Task: estimate the HSE06//r2SCAN+rVV10 result for the reaction O(surface) + Br2(g) → 2 Br(surface) + 1/2 O2(g) on initially bare amorphous HfO2, after replacing 2.5 O per nm² by 2 Br each (1.20 nm² cell) (remark: not checked against measurements; a rebuilt layer, which a real surface needn't reach; one patch of a glass that a learned potential made).
Answer: mean reaction energy between zero coverage and this coverage -0.11 eV

Q: What does rev-vdW-DF2//r2SCAN+rVV10 give for the reaction 1/2 Cl2(g) → Cl(surface) on Cl adsorbed on clean Al(110), coverage 2.2 nm⁻² (0.90 nm² surface cell) (remark: r2SCAN+rVV10 missed its lab check)?
A: The mean reaction energy between zero coverage and this coverage is -2.35 eV and the mean differential reaction energy over the coverage step from 1.1 per nm² to this coverage is -2.33 eV.